## InGaZnO₄ with an amorphous structure, In atom (neighbours O at 2.06, 2.19, 2.20 and 2.20 Å; nearest metal Zn at 3.00 Å; 2.22 Å from the defect) with the most spin in its sphere at an O vacancy (charge +1; the missing O was bonded to 1 In and 3 Zn; nearest metals Zn at 1.9 Å, Zn at 2.0 Å, In at 2.2 Å, Zn at 2.4 Å and Ga at 3.4 Å)
LAK on r2SCAN geometries results
remark: not checked against measurements; a learned potential made the glass; it may ionize in a larger cell; the isotropic part lacks core polarization; this form is never the stable one in HSE06
A_iso(¹¹⁵In): 4790 MHz
¹¹⁵In A-tensor principal value (smallest by absolute value): 4732 MHz
¹¹⁵In HFCC (intermediate-magnitude principal component): 4737 MHz
strongest principal hyperfine coupling to the indium-115 nucleus: 4903 MHz